First-principles data

r2SCAN gives barium magnesium fluoride (BaMgF6) [C2/m, no. 12] an electrons per atom (filled shells, Ba 5p) of 6.0, a band centre from the valence band top (filled shells, Ba 5p) of -8.06 eV, an electrons per atom (filled shells, F 2p) of 5.6 and a band centre from the valence band top (filled shells, F 2p) of -1.44 eV. r2SCAN predicts that potassium tungsten oxide (K2W2O7) [P2_1/c, no. 14] has an electron mass (at 8° from [10−1]) of 1.2 m_e and an electron mass (at 25° from the normal to the bc plane) of 1.4 m_e. r2SCAN+rVV10 predicts that C6H18N4O4 [P21/c] has a mean electron mass of 1.60 electron masses. r2SCAN gives the Ag-Au compound AgAu2 [Immm, no. 71] a bulk modulus of 136 GPa.